First-principles data

We ran HSE06 on substitutional cobalt on the arsenic site (5-fold site) in Y₂Ni₄GeAs₃ (space group P-4m2) (doped with 16.7% cobalt) and found that its density of states within about 0.4 eV of the Fermi level is 0.315 states/eV per atom, its spin polarisation near the Fermi level is -5.51 %, its net spin moment of the cell is 3.134 μB and its largest spin moment on one atom is 2.464 μB.